DFT results

Calculations on orthorhombic Ga2NP (110) [No. 26] (9.1 Å film) with r2SCAN+D3(BJ)-ATM yield an electron affinity (EA) of 3.79 eV.
With r2SCAN, we obtain for triclinic Hg4Au3AgSeS3 [No. 1] (remark: doubtful: it relaxed to a cell whose proportions differ from the given one's by over 8%) a computed E_gap of 0.92 eV.
Calculations on a neutral As-on-Ga antisite (next to 1 P and 3 Sb) in Ga3PAsSb [Pmn21] (24-atom cell) with PBEsol yield a computed energy gap between occupied and unoccupied states of 0.000 eV.
With r2SCAN, we obtain for a neutral chromium vacancy (V_Cr) (site 2 of 4) in trigonal AlCr8Zr3 [No. 156] (36-atom cell) a mean outward NN displacement Δr around the defect of -0.038 angstrom and a max. displacement of host atoms of 0.119 angstrom.
Calculations on hexagonal In7VSe8 [No. 187] (close pair) with HSE06+D3(BJ) (remark: doubtful: it includes the strain energy of another functional's geometry) yield a pair interaction energy E_int (negative values indicate attraction) of 1.810 eV.
Calculations on lead replacing hafnium (Pb_Hf) in tetragonal dihafnium silicide [No. 140] (1 in 16) with r2SCAN yield a ΔE_sub of 2.53 eV.
Calculations on scandium replacing chromium (Sc_Cr) in chromium gallium carbide MAX phase [No. 194] (1 in 16) with r2SCAN (remark: doubtful: the cells may be in different spin or electronic states, so their differences needn't come from the stated change) yield a ΔE_sub of -3.20 eV.
Calculations on orthorhombic Ga6CuPd5 (010) [No. 65] (19.5 Å film) with r2SCAN+D3(BJ) yield a surface energy per unit area of 1.25 J/m2.
Calculations on a neutral S-on-Se antisite (site 3 of 3) in In8Te3Se3S2 [Pm] (32-atom cell, from the pure elements) with rVV10 yield a formation enthalpy of -0.24 eV.
Calculations on cubic ordered Hf0.25Zr0.75CoNiZn [No. 215] with LDA (remark: doubtful: it includes the strain energy of another functional's geometry) yield an enthalpy of formation of -0.37 eV/atom.
Calculations on indium replacing tin (In_Sn) (site 1 of 7) in monoclinic ordered Sn0.4375Ge0.375Si0.1875 [No. 6] (1 in 14) with LDA (remark: doubtful: it includes the strain energy of another functional's geometry) yield a ΔE_sub of 0.32 eV.
Calculations on lithium replacing vanadium (Li_V) in D022 vanadium trialuminide (1 in 9) with HSE06 (remark: doubtful: it includes the strain energy of another functional's geometry) yield a ΔE_sub of 1.84 eV.
With r2SCAN, we obtain for orthorhombic BiAu (001) [No. 70] (11.6 Å film) a surface energy per unit area of 0.36 J/m2.
Calculations on β-molybdenum monoboride (100) (9.4 Å film) with vdW-DF3-opt2 (remark: doubtful: it includes the strain energy of another functional's geometry) yield a surface energy per unit area of 4.07 J/m2.
Calculations on orthorhombic CuPSe (001) [No. 62] (8.0 Å film) with PBEsol yield a vacuum work function of 5.11 eV.
Calculations on hexagonal InCu6Au [No. 187] with PBEsol+D3 yield an electronic DOS in a window of about ±0.4 eV centered on the Fermi energy of 0.274 states/eV per atom.